Computed values

crystal, space group, case, functional, remark, result
C_O + H near the interface of amorphous HfO2 on amorphous InGaZn4O7, -, 0.2 Å into the amorphous HfO2 from interface 1, TASK, one site in one model; shallow levels aren't counted; the passivant doesn't stay bonded at the defect; includes a wider rearrangement of the stack; its depth differs with its charge, "stable defect charge at EF − EV = 0, with EV that of a-InGaZn4O7 7 e; q(EF = E_CBM), a-InGaZn4O7 -1 e"
4H-SiC, P63mc, "As on Si's site next to P on C's site, on the hexagonal site of C and the quasi-cubic site of Si, net spin 0 μB at charge +2 and 1 μB at charge +1, in a metastable form at charge +2", DD-r²SCAN + one-dimensional multiphonon theory with HSE06 coupling, "the same atoms are lower as another defect; one charge is never the lowest (negative U); the pair isn't bound at some charges; from an extrapolated curve; near or past the s-wave limit, so it only shows fast capture; such values missed their lab check badly, and real capture can be far faster", "σn (direct multiphonon, 300 K, q = +2) 2e-13 cm²"
polar Pca2₁ Hf0.5Zr0.5O2 with cation-site fractions of 6.25% Mg and 12.5% Nb, -, "stress-free, one quasi-random Hf13Zr13Nb4Mg2O64 cell, single domain, axis 1 the long one and 3 along the polarization as counted from fluorite", r²SCAN+rVV10, not checked against measurements, stress-form piezoelectric constant (e33) -1.57 C/m²; stress-form piezoelectric constant (e31) -2.24 C/m²; stress-form piezoelectric constant (e32) -1.84 C/m²; stress-form piezoelectric constant (e15) -0.29 C/m²; stress-form piezoelectric constant (e24) 0.70 C/m²
NbSi2 (niobium disilicide), "P6222, No. 180", "vacancy-assisted Au migration, on Nb's site, paired with a vacancy of Nb", PBEsol on r²SCAN geometries, not checked against measurements; an upper bound; activation energies built on it missed their lab check, "migration energy along [001] 5.10 eV; upper bound on the barrier to 3D long-range migration, Em 5.44 eV; highest transition-state energy among the impurity hops, referenced to the ground-state impurity–vacancy complex 1.27 eV"
β-Si3N4, P63/m, "B on Si's site next to Mg on Si's site, charge 0, spin 1/2, about C1 symmetry, nucleus: Si with 4 N at 1.70 to 1.92 Å, 2.72 Å from the atom with the most spin", DD-PBE0 on HSE06 geometries, -, local spin population from Voronoi analysis 0.020 electrons
gas-phase protolysis Cu(P(CH3)3)Cp + HI → Cu(P(CH3)3)I + CpH, -, -, PBE0-D3(BJ)//ωB97X-D3(BJ), the same calculation in ωB97M-V missed its lab check on transition metals' reaction enthalpies, H(products) − H(reactants) at 298 K -82.0 kJ mol⁻¹
single Na adatom on clean Si(100)-p(2×2) with buckled dimers, -, -, rev-vdW-DF2, the same calculation in r2SCAN+rVV10 missed its lab check on metal adatoms; probably depends on the cell's size, "E_ads (vs. isolated atom, negative = bound) -2.030 eV"
clean Ge(111)-2×2 with adatoms, -, "reaction Al(CH3)3(g) → Al(CH3)2* + CH3* (dissociative adsorption; Al(CH3)2 goes to the Ge rest atom and CH3 to the Ge adatom) at an adatom and the nearest rest atom (bare Ge and bare Ge), 1.66 nm² cell", transition-state theory on rev-vdW-DF2//r²SCAN+rVV10, r2SCAN+rVV10 missed its lab check on barriers, log10 of the rate constant in s⁻¹ from the adsorbed state at 300 °C 8.9; log10 of the rate constant in s⁻¹ from the adsorbed state at 400 °C 9.4; log10 of the rate constant in s⁻¹ from the adsorbed state at 500 °C 9.8
transition state of the gas-phase protolysis Ti(N(CH3)2)4 + (CH3)2NNH2 → Ti(CH3N(CH3)NH)(N(CH3)2)3 + HN(CH3)2, -, singlet path, ωB97X-D3(BJ), -, d(Ti–N) of the breaking bond 2.19 Å; MBO of the breaking Ti–N bond 0.51; d(H–N) of the breaking bond 1.22 Å; MBO of the breaking H–N bond 0.54; Ti-N distance (forming bond) 2.23 Å; Mayer bond index for the forming Ti-N bond 0.64
"C2H2* → 2 CH* on N-precovered, Si-terminated Mo3Si(110) (11.8 N nm⁻²)", -, 1.35 nm² cell, RPBE//rev-vdW-DF2, "the surface itself rearranges; the layer rearranges into a higher form than its reference, and a lower one may exist; the layer has a lower arrangement that the search missed; the layer rearranges into a lower form than its reference; may include a further rebuilding of the surface", activation barrier relative to the adsorbed reactant 0.98 eV; reverse reaction barrier with respect to separately adsorbed products 1.88 eV
amorphous InGaO_x (In/Ga = 1/2), -, "Ga atom (bonded to 5 O; 3.33 Å from the defect) at interstitial H (charge +1; as a hydroxyl; nearest metals Ga at 2.4 Å, Ga at 2.5 Å, In at 3.0 Å, Ga at 3.2 Å and Ga at 3.3 Å)", r2SCAN, "not checked against measurements; a learned potential made the glass; includes a lasting rearrangement of the glass; without the cell's charged background, about 0.2 eV higher per unit of positive charge; with the core hole its sign may differ", "initial-state gallium 1s core-electron binding energy minus its mean value in the film without defects 0.18 eV; ΔEB(Ga 1s, initial state) with respect to the same site in the defect-free cell -0.01 eV"
F-covered AlN(0001) (3 F per 4 topmost Al), -, "surface F atom (bonded to Al; 0.1 Å below the adsorbate-free surface's top heavy atom; one of 7 alike) beside intact adsorbed SiH2Cl2, coverage 1.00 per nm²", r²SCAN ΔSCF on r²SCAN+rVV10 geometries, "its lab check passed, but had no case like this; the slab has an unscreened polarization field; the slab's own field lowers the top's lines by roughly 0.55 eV against the substrate's; at best metastable, as a reacted form is lower; a bond of the surface opens", "F 1s core-level binding energy (CLBE, from the surface's pre-adsorption vacuum level, aligned to one measured peak) 690.06 eV"
NO on Al-terminated D0₂₃-ZrAl3(110), -, -, RPBE//rev-vdW-DF2, "the same calculation in rev-vdW-DF2 missed its lab check; some starts fell apart, so it may be short-lived", "ΔE_ads (negative for stable adsorption) -2.23 eV; formation energy referenced to gas-phase NH3, H2O and H2 1.86 eV"
cleavage of SiH3N(CH3)2* into SiH2N(CH3)2* + H* on a tetragonal MoSi2(112) slab terminated by Si and pre-covered by 4.0 N(CH3)2 per nm², -, 1.24 nm² cell, harmonic transition-state theory on RPBE//rev-vdW-DF2, "the surface itself rearranges; may be too fast, as any rise to the separated fragments isn't counted", "log₁₀ of the reaction probability per gas-surface collision at 300 °C, without blocking by the layer -27.5"
"hexagonal SiC (4H, P6₃mc) containing 3.8×10²⁰ N atoms/cm³ in place of 0.781% of the Si atoms", -, "periodic array of neutral dopants, site beside 4 C (quasi-cubic), at the undoped r2SCAN lattice, site symmetry m, no spin-orbit coupling", TASK on r²SCAN geometries, "not checked against measurements; another form is close in energy, and other methods may prefer it; one dopant per cell can't show mixed charge states", no. of free carriers per dopant (host conduction or valence band) 0.00
F/Ru(10-10) with 17.4 F atoms nm⁻² adsorbed on the originally clean surface, -, "removal of one surface atom as RuF5(g), 0.92 nm² cell", RPBE//r²SCAN+rVV10, "not checked against measurements; a rebuilt layer, which a real surface needn't reach; an upper bound; its electronic state is in doubt; r2SCAN+rVV10's magnetism here may be an artefact", "E_rem, lowest value among the sites found, any ligands sourced from the surface 0.08 eV"
amorphous In-Ga-Zn oxide (In:Ga:Zn = 2:1:2), -, "O atom (bonded to 2 In, 1 Ga and 1 Zn; 3.69 Å from the defect) at interstitial H (charge +1; as a hydroxyl; nearest metals Zn at 2.5 Å, Zn at 2.6 Å, In at 2.8 Å, In at 2.8 Å and In at 3.2 Å)", HSE06 on r²SCAN geometries, "such values missed their lab check; a learned potential made the glass; includes a lasting rearrangement of the glass; the sign means little, as η is near 1", C_Q (e²qQ/h) of ¹⁷O 2.15 MHz
oxygen vacancy in amorphous In–Nb–O (In:Nb = 5:1), -, "12 sampled sites that can trap electrons, Fermi level at the conduction band minimum", DD-PBE0, "a learned potential made the glass; not checked against measurements; single trapped electrons weren't searched, and may be lower in hybrids", percentage of sites with q = +2 as the lowest-energy charge state 50 %; percentage of sites with q = 0 as the lowest-energy charge state 50 %
heavily doped ZnSe (F-43m) with 1.56% substitution of Se by As ([As] = 3.4×10²⁰ cm⁻³), -, "periodic array of neutral dopants, at the undoped r2SCAN lattice, no spin-orbit coupling", LAK on r²SCAN geometries, not checked against measurements; its carriers are neither clearly free nor bound; the valence band edge is ill-defined, "calculated centre of gravity of the majority-spin impurity band in the band gap above the top of the valence band 0.06 eV; calculated onset of the in-gap majority-spin impurity band (VBM set to zero) 0.03 eV; calculated majority-spin in-gap impurity band maximum above the valence band edge 0.13 eV; occupation of the spin-up (majority) impurity band in the bandgap 88 %; weight of the majority-spin in-gap impurity states on the As site 15 %; in-gap IB weight on the NN atoms of As (majority spin, ↑) 12 %"
rutile GeO2, P42/mnm, "W migration by the interstitial mechanism, path: the lowest for long-range travel along one line, charge +3", HSE06, a rival form or path lies close; the supercell may bias an open shell's anisotropy; not checked against measurements, "slope of migration energy vs. tensile biaxial strain in the (001) plane -131 meV/%; lowest (signed) strain coefficient of the migration energy among orientations, under uniaxial tension along [100] -43 meV/%; (∂Em/∂ε)_max over orientations, uniaxial stress along [100], tension positive -29 meV/%"
heavily doped BP (F-43m) with 1.56% substitution of P by Ge ([Ge] = 6.7×10²⁰ cm⁻³), -, "periodic array of neutral dopants, at the undoped r2SCAN lattice, no spin-orbit coupling", r2SCAN, the same calculation in HSE06 missed its lab check, "calculated hole-induced band gap change in the pristine host (jellium model, equal carrier density) 0.010 eV; optical effective mass of the undoped host with the same number of holes in a jellium background 0.395 m_0; unscreened intraband plasma energy ħω_p of the undoped host cell charged with an equal number of holes in jellium 1.53 eV"
amorphous GaZnO_x (Ga/Zn = 2/1), -, "O atom (bonded to 3 Ga; 3.50 Å from the defect) at an O vacancy (charge 0; the missing O was bonded to 2 Ga and 2 Zn; nearest metals Zn at 2.1 Å, Ga at 2.2 Å, Ga at 2.2 Å, Zn at 2.3 Å and Ga at 3.5 Å)", r2SCAN, such values missed their lab check; a learned potential made the glass, C_Q (e²qQ/h) of ¹⁷O 6.41 MHz; quadrupolar asymmetry 0.13
isolated neutral Re–Tl atom pair, -, lowest electronic state found, scalar-relativistic r²SCAN, -, HOMO eigenvalue at an interatomic distance of 1.6 Å -4.56 eV; HOMO eigenvalue at an interatomic distance of 1.8 Å -4.50 eV; HOMO eigenvalue at an interatomic distance of 2 Å -4.45 eV; HOMO eigenvalue at an interatomic distance of 2.2 Å -4.17 eV; HOMO eigenvalue at an interatomic distance of 2.4 Å -4.35 eV; HOMO eigenvalue at an interatomic distance of 2.6 Å -4.00 eV
gaseous RhF5, -, name: rhodium pentafluoride, binary-encounter-Bethe (BEB) theory on G0W0 levels//ωB97X-D3(BJ), not checked against measurements, σ_max (total electron-impact ionization) 10.5 Å²; electron energy at the ionization cross section maximum 116 eV
Ti on Si's site near the interface of SiO2 on the polar faces of 4H-SiC, -, "1.3 Å into the 4H-SiC from interface 2, the C face, (000-1), of 4H-SiC against SiO2, at a site bonded to 4 C, Fermi level at the VBM of 4H-SiC, against hcp Ti and Si", r2SCAN, one site in one model; includes a wider rearrangement of the stack; not checked against measurements, E_f (q = +2) 2.41 eV
amorphous In-Zn oxide (In:Zn = 1:2), -, "Zn atom (bonded to 4 O; 3.61 Å from the defect) at interstitial H (charge -1; as H on metal; nearest metals Zn at 1.7 Å, Zn at 1.8 Å, In at 2.9 Å, Zn at 3.0 Å and Zn at 3.2 Å)", r2SCAN, such values missed their lab check; a learned potential made the glass; usually not the lowest form at this charge, ⁶⁷Zn quadrupolar coupling constant C_Q -15.0 MHz; quadrupolar asymmetry 0.73
amorphous In-Ga-Zn-O (In:Ga:Zn = 5:1:3), -, "O atom (bonded to 2 In and 2 Zn; 3.46 Å from the defect) at an O vacancy (charge +2; the missing O was bonded to 1 In, 1 Ga and 1 Zn; nearest metals Ga at 1.8 Å, Zn at 2.1 Å, In at 2.4 Å, Zn at 3.3 Å and In at 3.4 Å)", r2SCAN, such values missed their lab check; a learned potential made the glass, C_Q (e²qQ/h) of ¹⁷O 1.49 MHz; quadrupolar asymmetry 0.87
zinc-blende GaAs, F-43m, "interstitial Ir, charge +2, spin 1/2, about Cs symmetry, nucleus: As with 4 Ga at 2.45 to 2.46 Å, 6.19 Å from the atom with the most spin, mean of 2 alike", DD-PBE0 on HSE06 geometries, the isotropic part lacks core polarization, A_iso(⁷⁵As) 37.5 MHz; ⁷⁵As anisotropic hyperfine constant b (A∥ = a + 2b) 6.76 MHz
amorphous In-Ga-Zn-O (In:Ga:Zn = 1:4:1), -, "Ga atom (with a share of the trapped electrons; neighbours O at 1.87, 1.93 and 2.01 Å; nearest metal In at 2.56 Å; 3.28 Å from the defect) at interstitial H (charge -1; as a hydroxyl; nearest metals In at 2.4 Å, Ga at 2.5 Å, Ga at 2.7 Å, In at 2.8 Å and In at 2.8 Å)", r2SCAN, "a learned potential made the glass; metals trap two of the electrons, and in HSE06 such forms are almost never as stable as charge +1; includes a lasting rearrangement of the glass", increase in s-electron count within the atomic sphere relative to the same atom without the defect 0.13
V_Ge near the SiO2/Ge(001) interface, -, "2.0 Å into the Ge from interface 1, at a site bonded to 4 Ge", HSE06, one site in one model, "total spin magnetization in charge state -3 1 μ_B; minimum Ge–Ge distance across the vacancy (q = -3) 3.02 Å; max. Hirshfeld spin per atom (Ge, q = -3) 0.16 μ_B"
isolated Ir atom on substrate-free 1T-PtSe2 single layer with a cross-layer Se vacancy pair on nearest-neighbour top and bottom sites, -, -, rev-vdW-DF2 on r²SCAN+rVV10 geometries, not checked against measurements; leaving the opening costs more; a lower state that displaces an atom of the sheet isn't counted, "out-of-plane migration barrier through the layer, starting at the deepest site 1.29 eV"
amorphous InZnO_x (In/Zn = 2/1), -, "O atom (bonded to 2 In and 1 Zn; 3.68 Å from the defect) at an O vacancy (charge +2; the missing O was bonded to 1 In and 3 Zn; nearest metals Zn at 1.9 Å, Zn at 2.3 Å, Zn at 2.4 Å, In at 2.5 Å and In at 3.3 Å)", HSE06 on r²SCAN geometries, such values missed their lab check; a learned potential made the glass, C_Q (e²qQ/h) of ¹⁷O 4.69 MHz